r2SCAN + a wind-force scattering model predicts that the jump of one host Si atom into a neighboring Si vacancy in Ru2Si (Pnma) (3.47 Å jump with fractional vector -0.5, 0, -0.3) (remark: this method missed its lab check; its sign is often wrong in transition metals) has an electron-wind coefficient K = Z*$_{wind}$ ρ for current along the jump (negative for a push along the electron flow) of 135 μΩ cm, a K (= Z$_{wind}$·ρ, j ∥ a, negative along the electron flow) of 88 μΩ cm and a wind-force parameter K = Z*$_w$ ρ for c-axis current (negative when the electron wind pushes the atom along the electron flow) of 199 μΩ cm. LAK + a wind-force scattering model gives the vacancy-mediated jump of one W solute atom into an adjacent vacant Ru site in Ru (#194) (jump distance 2.64 Å, fractional displacement (0.33, 0.67, 0.5)) (remark: the same calculation in r2SCAN missed its lab check; its sign is often wrong in transition metals) an electron-wind coefficient K = Z*$_{wind}$ ρ for current along the jump (negative for a push along the electron flow) of 165 μΩ cm. r2SCAN + a wind-force scattering model gives the exchange of a host Al atom with a neighboring Al vacancy in Al$_5$W (#182) (Al(2b) → Al(6g), jump distance 2.75 Å, fractional vector (0.34, 0.34, 0.25)) (remark: this method missed its lab check; the calculated sign isn't robust; its sign is often wrong in transition metals) an electron-wind coefficient K = Z*$_{wind}$ ρ for current along the jump (negative for a push along the electron flow) of -17 μΩ cm, a wind-force parameter K = Z*$_w$ ρ for c-axis current (negative when the electron wind pushes the atom along the electron flow) of -30 μΩ cm and an electromigration wind-force coefficient K, Z*$_{wind}$·ρ, current ⊥ c (negative when the force is along the electron flow) of 6 μΩ cm. RPBE + a wind-force scattering model predicts that the vacancy-mediated jump of one Zr solute atom into an adjacent vacant Rh site in Rh (#225) (jump distance 2.69 Å, fractional displacement (0, 0.5, 0.5)) (remark: the same calculation in r2SCAN missed its lab check; its sign is often wrong in transition metals) has an electron-wind coefficient K = Z*$_{wind}$ ρ for current along the jump (negative for a push along the electron flow) of 68 μΩ cm.